Formula & Space group & Case & Method & Remark & Result \\
\hline
intermetallic CrFe₂Rh & I4/mmm, #139 & - & RPA@PBEsol & doubtful: it includes the strain energy of another functional's geometry & formation energy 0.00 eV atom⁻¹ \\
CsRbCoAs2 & Cmcm & - & PBE & - & formation energy -0.28 eV atom⁻¹ \\
TiNbSb (titanium niobium antimonide) & Pnma, #62 & - & PBEsol & - & bulk modulus 136 GPa \\
Cs₂PuCl₆ (cesium plutonium chloride) & P-3m1, #164 & - & PBEsol & - & lowest zone-center optical phonon frequency (negative if imaginary) 38.39 cm-1 \\
intermetallic CaLaGaPb & Amm2, #38 & - & vdW-DF3-opt1 & - & mean atomic volume 29.1 Å³/atom \\
Pt5Ni4Co & P4/mmm & - & r2SCAN & - & N(E) within ~0.2 eV of E_F 0.957 states/eV per atom; DOS spin polarization near E_F -61.52 %; maximum spin magnetic moment on a single atom 2.139 Bohr magnetons \\
Mn₂MoN (manganese molybdenum nitride) & P-6m2, #187 & - & PET-OMat-S (machine-learned potential) & - & formation energy -0.17 eV atom⁻¹ \\
intermetallic ZrTaGa₄ & P6/mmm, #191 & in the unit cell of ZrScGa₄ & HSE12 & - & N(E) within ~0.2 eV of E_F 0.427 states/eV per atom \\